Computed values

When SnTe2 [Pnnm] is calculated with DFT-HSE06, the density of states within about 0.2 eV of the Fermi level is 0.142 states/eV per atom.

When cubic BaFeO3 [Pm-3m] (under biaxial strain of +2.4% in the (111) plane) is calculated with PET-OMat-S (machine-learned potential), the lowest optical phonon at the zone centre (negative if imaginary) is 144.3 cm⁻¹.

We ran LAK on Cu2HgPbS4 [I-42m] (remark: doubtful: it includes the strain energy of another functional's geometry) and found that its formation energy is -0.31 eV/atom.

When LaCeTiAlO6 [R3] is calculated with DFT-PBEsol (remark: doubtful), the lattice constant c is 13.09 Å.

We ran GAM on Zr8LiPdAg2 [I4/mmm] and found that its volume is 21.5 Å³/atom.

When NaLiZnSeS [Cm] is calculated with DFT-r2SCAN, the longitudinal speed of sound in a polycrystal is 4.553 km/s, the transverse speed of sound in a polycrystal is 2.635 km/s and the elastic Debye temperature is 323.5 K.

When SrHfPd2Al [I-4m2] is calculated with DFT-PBEsol (remark: without LO-TO splitting), the highest zone-center phonon frequency is 274 cm-1.

We ran DFT-HSE06 on TaGe2 [P6222] (+0.75% [0001]/[1-100] shear strain) and found that its density of states within about 0.2 eV of the Fermi level is 0.308 states/eV per atom, its energy relative to the unstrained cell is 0.325 meV/atom and its shear stress is 0.867 GPa.

We ran DFT-PBEsol on TiAu2Ga [Fm-3m] and found that its formation energy is -0.35 eV/atom.

We ran DFT-PBEsol on SrNiPtZn2 [Cmcm] and found that its calculated band gap is 0.00 eV.

We ran DFT-PBEsol on Sb2ScAlO6 [R3m] and found that its elastic Debye temperature is 396.6 K.

We ran DFT-PBEsol on ScZrN2 [R-3m] and found that its phonon-limited resistivity at 300 K is 11.5 μΩ cm.

We ran r2SCAN+rVV10 on PtTe2 [I4/mmm] and found that its density of states within about 0.2 eV of the Fermi level is 0.612 states/eV per atom.

We ran rigid-ion Morse (force field) on CuAlSn2O6 [R3] (P = 8 GPa) (remark: without LO-TO splitting) and found that its highest zone-center phonon frequency is 858 cm-1.

We ran DD-PBE0 on TeS2 [R-3m] (under biaxial strain of -1% in the (0001) plane) and found that its calculated band gap is 0.77 eV.

When LiMgAu2 [Cmmm] is calculated with SCAN, the calculated band gap is 0.00 eV.